Calculated properties

Q: What does TASK give for the N-on-O substitutional center near the interface of SiO2 with the polar basal planes of 4H-SiC (0.9 Å into the amorphous SiO2 from interface 1, the Si face, (0001), of 4H-SiC against SiO2, at a site bonded to 2 Si) (remark: one site in one model; shallow levels aren't counted)?
A: The thermodynamically stable charge state with EF at the 4H-SiC valence band maximum is 0.00 e and the q at EF = E_CBM (4H-SiC) is -1 e.

Task: estimate the r²SCAN result for C in place of Si close to the boundary between the Al2O3 film and the 4H-SiC(0001) substrate (0.6 Å into the 4H-SiC from interface 2, the C face, (000-1), of 4H-SiC against Al2O3, at a site bonded to 4 C) (remark: one site in one model; shallow levels aren't counted; includes a wider rearrangement of the stack).
Answer: thermodynamically stable charge state with EF at the 4H-SiC valence band maximum 2 e and q at EF = E_CBM (4H-SiC) -2 e